First-principles data

Crystal	Space group	Case	Theory	Remark	Result
CsRbAgAuSSe	P1, triclinic	-	hybrid DFT (HSE06)	doubtful: the cells may differ in a second way, such as a distortion that only some of them made, so their differences needn't come from the stated change	alloy formation enthalpy from the Amm2 parent compounds CsRbAg2SSe and CsRbAu2SSe -11.56 meV/atom
molybdenum niobium vanadium selenide (Mo2NbVSe8)	Pmm2, orthorhombic	-	r2SCAN+D3(BJ)	-	density of electronic states g(E) within roughly 0.4 eV on either side of the Fermi level 0.401 states/eV per atom; spin polarization near E_F -20.86 %; polycrystalline shear modulus in the Voigt-Reuss-Hill approximation 30.06 GPa; VRH Young's modulus 74.71 GPa; largest atomic spin magnetic moment 0.906 μ_B; alloy formation enthalpy from the Pmma parent compounds MoVSe4 and MoNbSe4 -2.510 meV/atom
chromium tungsten molybdenum carbide (Cr3WMo2C6)	P3m1, trigonal	-	DFT (r2SCAN)	-	density of electronic states g(E) within roughly 0.4 eV on either side of the Fermi level 0.286 states/eV per atom
Ga4N3P	Pm	C substituting for N (site 3 of 3), 1 in 12	DFT (r2SCAN)	-	substitution energy 2.02 eV
ordered AlTe0.5Se0.5	P3m1, trigonal	Ge(Al) defect (site 2 of 4), 1 out of 16	PET-OMat-S+D3(BJ) (machine-learned potential)	-	substitution energy 1.29 eV
ordered K0.4Li0.6I	C2/m, monoclinic	Zn(Li) defect (4-fold site), 1 out of 9	DFT (r2SCAN)	-	total spin moment per cell 1 μ_B; largest atomic spin magnetic moment 0.425 μ_B
intermetallic PdNiCu2	R-3m, rhombohedral	(11-20) surface plane, film thickness 6.5 Å	HSEsol	-	theoretical bandgap energy 0.00 eV
intermetallic Mg2La3In	P4/mmm, tetragonal	-	DFT (r2SCAN)	-	unit cell dimension a 3.968 Å; cell parameter along the c axis 11.98 Å; mass per unit volume 5.108 g/cm^3; average nearest-neighbor distance 3.423 Å; separation of the closest pair of atoms 3.421 Å
magnesium yttrium platinum germanide (MgY2Pt3Ge4)	P-4m2, tetragonal	Pt(Ge)^{0} defect (site 2 of 3), 30-atom simulation cell	DFT (r2SCAN)	-	mean outward displacement of first-shell atoms from the defect site 0.205 Å; maximum change in position of a host atom 0.222 Å
TiIrAl2	I-4m2	-	PET-OMAD-S (machine-learned potential)	doubtful: it relaxed to a cell whose proportions differ from the given one's by over 8%	mean atomic volume 14.6 Å³/atom
Cr	Im-3m	-	vdW-DF-C09	-	density of electronic states g(E) within roughly 0.4 eV on either side of the Fermi level 0.748 states/eV per atom
intermetallic Ru2Co3Ni	P3m1, trigonal	(11-20) surface plane, film thickness 3.9 Å	DFT (PBEsol)	-	density of electronic states g(E) within roughly 0.2 eV on either side of the Fermi level 1.369 states/eV per atom; spin polarization near E_F -36.72 %; largest atomic spin magnetic moment 1.927 μ_B
aluminum gallium bismuth oxide (AlGaBi2O8)	Immm, orthorhombic	-	MACE-MPA-0 (machine-learned potential)	-	bulk modulus K 166 GPa
BaAg2SiSe2Te2	C2, monoclinic	(100) surface plane, film thickness 14.7 Å	DFT-LDA	doubtful: it includes the strain energy of another functional's geometry	surface energy σ 0.31 J/m2
CsB2TaO6	Pmn21, orthorhombic	Ga(B) defect, doped with 25% gallium	DFT-LDA	-	theoretical max. energy gap near E_F 3.146 eV; theoretical E_gap (HOMO-LUMO) 3.146 eV
MgB2C2	Pnnm, orthorhombic	(001) surface plane, film thickness 6.9 Å	DFT (r2SCAN)	-	theoretical bandgap energy 1.50 eV
tin ditelluride (SnTe2)	Pa-3, cubic	Se(Te) defect, 1 out of 16	DFT (r2SCAN)	-	unit cell dimension a 7.545 Å; average distance from the dopant site to its 4 nearest neighbors 3.007 Å; relative change in volume per atom -2.810 %
lanthanum iridium platinum phosphide (La2Ir2Pt2P3)	I-4m2, tetragonal	As(P) defect (5-fold site), 1 out of 12	r2SCAN+SOC	doubtful: it includes the strain energy of another functional's geometry	substitution energy 0.62 eV
KRuO3	R-3m	Fe substituting for Ru, 1 in 8	DFT (PBEsol)	-	density of electronic states g(E) within roughly 0.4 eV on either side of the Fermi level 0.340 states/eV per atom; spin polarization near E_F -6.11 %; total spin moment per cell 1.295 μ_B; largest atomic spin magnetic moment 1.062 μ_B
PdAuAg4	C2/m	-	mBEEF	-	density of electronic states g(E) within roughly 0.4 eV on either side of the Fermi level 0.277 states/eV per atom
intermetallic IrCo2NiAl4	R-3m, rhombohedral	Ge(Al) defect (next to 6 Al, 4 Co, 3 Ir and 1 Ni), 1 out of 16	DFT (PBEsol)	-	unit cell dimension a 4.087 Å; cell parameter along the c axis 20.02 Å; average distance from the dopant site to its 14 nearest neighbors 2.683 Å; relative change in volume per atom 0.187 %
PtNi2Cu5	I4/mmm	(100) surface, 7.2 Å film	DFT (r2SCAN)	-	density of electronic states g(E) within roughly 0.2 eV on either side of the Fermi level 0.854 states/eV per atom
hafnium titanium antimonide (HfTi2Sb)	Cmcm, orthorhombic	-	DFT (PBEsol)	-	lowest zone-centre optic mode frequency (negative when imaginary) 50.14 1/cm
ordered Hf2.5Zr1.5N	C2/c, monoclinic	V(Zr)^{0} defect (13-fold site), 40-atom simulation cell	DFT (r2SCAN)	-	density of electronic states g(E) within roughly 0.4 eV on either side of the Fermi level 0.836 states/eV per atom